At the DFT-LDA level, a (001)-oriented orthorhombic InS surface (space group Pnnm, No. 58) (slab thickness = 5.9 Å) shows an ionization potential of 5.60 eV.

According to SevenNet-0 (machine-learned potential), a (100)-oriented Co₂Pt₃Ni surface (space group C2/m, No. 12) (slab thickness = 6.5 Å) has a surface energy of 1.70 J/m².

At the r2SCAN meta-GGA level, Si (space group C2/m, No. 12) shows a lattice constant a of 13.83 Å, a lattice constant b of 3.846 Å, a lattice constant c of 6.333 Å and a β of the conventional cell of 96.79 °.

According to DFT (PBE), a neutral selenium-on-tellurium antisite (next to 1 Cd and 3 Hg) in CdHg₂SeTe₂ (space group P3m1, No. 156) (pure-element reservoirs, 24-atom supercell) has a defect formation energy of -0.13 eV.

According to DFT (PBE), the (010) surface of Ga3AlAs4 (space group Cm) (7.9 Å film) (remark: doubtful: it includes the strain energy of another functional's geometry) has a surface energy of 0.53 J/m².

At the DFT (PBE) level, the (11-20) surface of Y3Si2I (space group P-3m1) (8.3 Å film) shows a work function of 3.07 eV.

At the DFT (PBEsol) level, a nitrogen-on-oxygen substitution (site 1 of 4) in ZrTiO₄ (space group C2/m, No. 12) (1-in-24 replacement) shows a lattice constant a of 10.85 Å, a lattice constant b of 3.881 Å, a lattice constant c of 7.815 Å, a mean distance from the doped site to its 3 nearest neighbours of 2.032 Å and a change in volume per atom of 0.307 %.

According to DFT (PBE), wurtzite-derived ZnSiN₂ (remark: doubtful: it includes the strain energy of another functional's geometry) has an energy of formation of -0.72 eV per atom.